Calculated properties

Task: estimate the r2SCAN result for S replacing C paired with an interstitial N atom in 4H-carborundum (4H polytype, +1 charge state, C site with 4 Si neighbors at 1.88–1.90 Å) (remark: such values missed their lab check; the frozen core may make Si's shifts 10 to 20% too large).
Answer: initial-state Si 2p BE shift vs. pristine bulk (one atom, 1.6 Å from defect center) 0.94 eV, initial-state Si 2p BE shift vs. pristine bulk (one atom, 1.8 Å from defect center) 0.70 eV, initial-state Si 2p BE shift vs. pristine bulk (one atom, 2.7 Å from defect center) -0.33 eV, initial-state Si 2p BE shift vs. pristine bulk (one atom, 2.8 Å from defect center) 0.10 eV, initial-state Si 2p BE shift vs. pristine bulk (one atom, 2.9 Å from defect center) 1.04 eV and initial-state Si 2p BE shift vs. pristine bulk (one atom, 3.2 Å from defect center) 0.94 eV